r2SCAN ΔSCF on r2SCAN+rVV10 geometries run on clean TiN(100) surface, surface Ti atom (bonded to 5 N, and to F of the adsorbate; 0.1 Å above the adsorbate-free surface's top heavy atom; one of 2 alike) beside reacted F2 (split into 2 × F (on Ti)), adsorbed at an areal density of 0.86/nm² (remark: its lab check passed, but had no case like this; its calibration, in a metal, may not carry over; other products may be lower) finished: EB(Ti 2p3/2) (EF = 0, calibrated to one experimental line) = 455.63 eV
r2SCAN ΔSCF on r2SCAN+rVV10 geometries run on bare C54-phase TiSi2(001), surface Ti atom (bonded to H and 8 Si; 0.1 Å below the adsorbate-free surface's top heavy atom) beside intact adsorbed acetone, adsorbed at an areal density of 0.64/nm² (remark: its lab check passed, but had no case like this; the thin slab distorts; the surface is metastable, as it has a lower form; its calibration, in a metal, may not carry over) finished: EB(Ti 2p3/2) (EF = 0, calibrated to one experimental line) = 453.69 eV